Compound & Space group & Method & Result \\
\hline
KAg$_3$O$_4$ & Pm-3n & DFT (r2SCAN) & density 6.62 g/cc; decomposition energy ΔE$_d$ (compound minus competing phases) 20 meV atom⁻¹; cohesive energy 3.05 eV per atom; density of states at the Fermi level 0.39 per eV per atom \\
Ag$_2$SrSiSe$_4$ & I222 & hybrid DFT (HSE06) & computed direct band gap 1.35 eV \\
Ca3BN4 & Cmmm & DFT (PBEsol) & cell volume per atom 14 A^3/atom \\
ordered WSe$_{1.5}$S$_{0.5}$ & P-6m2 & hybrid DFT (HSE06) & computed direct band gap 1.06 eV \\